ZrRhPdCu intermetallic (space group Pmmm, No. 47), constrained to the ZrRhPdAu lattice
functional: r2SCAN+SOC
calculated bandgap energy: 0.0 eV